According to r2SCAN+U, HfVO3 (R3c) has a V/N of 12 Å^3/atom. According to r2SCAN, Ca3TiO5 (Cc) (spin-unpolarized) has a V/N of 13 Å^3/atom. At the r2SCAN level, ZnHfN (P1) shows a V/N of 13 Å^3/atom. At the r2SCAN level, Ga3N2 (P3m1) shows a V/N of 13 Å^3/atom. According to r2SCAN+rVV10, LaTiSbS6 (P-1) has a V/N of 22 Å^3/atom. According to r2SCAN+U, Ho5Cr2O12 (C2) has a V/N of 12 Å^3/atom. At the r2SCAN level, La2Fe3Ga9 (Cmcm) shows a V/N of 18 Å^3/atom. According to r2SCAN, LaYMgO4 (Cmcm) has a V/N of 13 Å^3/atom. According to r2SCAN+rVV10, Zn3Sb2As4 (I4122) has a V/N of 23 Å^3/atom. According to r2SCAN, Mn6Fe (R-3) has a V/N of 14 Å^3/atom. According to r2SCAN+rVV10, Mo5NiP2 (P-4) has a V/N of 14 Å^3/atom. At the r2SCAN+rVV10 level, Mn5PtAs2 (Amm2) shows a V/N of 16 Å^3/atom.